DFT results

Q: What does PET-OMAD-S (machine-learned potential) give for HfZrTiN3 (space group P-6m2)?
A: The bulk modulus B is 243 GPa.

Task: estimate the DFT (PBEsol) result for chalcopyrite CuBS2 ((001) biaxial strain, ε = +1.2%).
Answer: average volume per atom 14 Å³ per atom

Q: What does DFT (PBE) give for CdHgSe2 (space group P-4m2)?
A: The bulk modulus B is 44 GPa.

Q: What does r2SCAN meta-GGA give for PbIn2ZrO6 (space group R32, No. 155)?
A: The crystallographic density D_x is 7.629 g cm⁻³, the nearest-neighbor distance averaged over all atoms is 2.090 Å, the unit-cell parameter a is 5.794 Å, the lattice parameter c is 14.02 Å and the average of the 6 shortest interatomic distances from the In site is 2.166 Å.

Task: estimate the DFT (PBEsol) result for Hg2SSe (space group Cm, No. 8) ((001) biaxial strain, ε = +2.4%).
Answer: unit-cell parameter a 16.10 Å, length of lattice vector b 4.358 Å, lattice parameter c 7.259 Å, crystallographic density D_x 7.676 g cm⁻³, nearest-neighbor distance averaged over all atoms 2.598 Å and minimum distance from Se to its nearest neighbors 2.657 Å

Task: estimate the DFT (PBEsol) result for a 2D sheet of In5GaS6 (keeping the In5GaSe6 lattice) (remark: doubtful).
Answer: ionization potential 6.1 eV

Q: What does revTPSS give for PdAu2Cu3Sn2 (space group Pm, No. 6) (remark: doubtful: it includes the strain energy of another functional's geometry)?
A: The formation energy per atom is -0.1 eV atom⁻¹.

Q: What does DFT (PBE) give for stannite-type silver zinc tin sulfide (strained +3.6% in shear between [110] and [001])?
A: The calculated minimum vertical band gap is 0.182 eV.

Task: estimate the PET-OMat-S (machine-learned potential) result for NbHfO4 (space group Cmmm, No. 65).
Answer: average volume per atom 13 Å³ per atom

Task: estimate the DFT (PBE) result for L10 NiFe (-1.5% uniaxial strain parallel to [001]).
Answer: calculated bandgap energy 0.0 eV

Q: What does DFT (PBE) give for Na2BiSbO6 (space group R3, No. 146)?
A: The formation energy per atom is -1.4 eV atom⁻¹.

Q: What does DFT (PBEsol) give for Hf3CN2 (space group P-3m1, No. 164)?
A: The mean density of states in a window of roughly ±0.4 eV centred on E_F is 0.244 states/eV per atom.